Crystal  Functional  Remark  E_ad, free-atom reference (negative for exothermic adsorption) [eV]
single O adatom on clean TiC(100)  rev-vdW-DF2  not checked against measurements  -5.628
a single Ag adatom on Cu(111) under 3% of biaxial compression  DFT-PBEsol  the same calculation in r2SCAN+rVV10 missed its lab check on metal adatoms  -2.608
single P adatom on 1L-MoSe2  HSE06+D3(BJ)//r2SCAN+rVV10  not checked against measurements  -0.669
single Co adatom on θ-TaN(0001) carrying a complete NH layer on the next N sites  RPBE  the same calculation in r2SCAN+rVV10 missed its lab check on metal adatoms; an idealized termination  -1.998
a single In adatom on monolayer MoTe2  rev-vdW-DF2  the same calculation in r2SCAN+rVV10 missed its lab check on metal adatoms  -1.183
a single Mn adatom on Ag(100)  r2SCAN+rVV10  this method missed its lab check on metal adatoms  -2.300
individual Zn adatom on the (2×1) reconstruction of Ge(100) with all dimer atoms singly H-terminated  rev-vdW-DF2  the same calculation in r2SCAN+rVV10 missed its lab check on metal adatoms  -0.187
a single Au adatom on Mg(0001)  DFT-PBEsol  the same calculation in r2SCAN+rVV10 missed its lab check on metal adatoms  -3.706
a single Co adatom on Ir(111) under 1.5% of biaxial compression  RPBE  the same calculation in r2SCAN+rVV10 missed its lab check on metal adatoms  -3.348
lone Cr ad-atom on W(110)  DFT-PBEsol  the same calculation in r2SCAN+rVV10 missed its lab check on metal adatoms; functionals disagree on its spin  -3.758
lone Re ad-atom on Zn(0001)  RPBE  the same calculation in r2SCAN+rVV10 missed its lab check on metal adatoms; functionals disagree on its spin  -2.908
a single Ru adatom on monolayer WSe2 under 1.5% of biaxial tension  HSE06+D3(BJ)//r2SCAN+rVV10  the same calculation in r2SCAN+rVV10 missed its lab check on metal adatoms  -2.248
single Ga adatom on clean MgO(100)  r2SCAN+rVV10  this method missed its lab check on metal adatoms  -1.063
lone Bi ad-atom on Ta(100)  RPBE  the same calculation in r2SCAN+rVV10 missed its lab check on metal adatoms  -4.262
a single Al adatom on monolayer WS2  rev-vdW-DF2  the same calculation in r2SCAN+rVV10 missed its lab check on metal adatoms  -1.180
a single Co adatom on Pt(111) under 1.5% of biaxial tension  DFT-PBEsol  the same calculation in r2SCAN+rVV10 missed its lab check on metal adatoms  -4.631